Computed values

Q: What does DFT-PBEsol give for K2PdPt2Te4 (Fmmm)?
A: The E_form is -0.5 eV/atom.

Q: What does DFT (r2SCAN) give for CoHf5 (#123)?
A: The E_form is 0.0 eV/atom.